Calculated properties

Within r2SCAN+D3(BJ), C₄H₆N₂O₄ (space group P-1) (at 1 GPa) (remark: doubtful) is found to have a hole mass (harmonic mean over directions) of 3.188 m_e.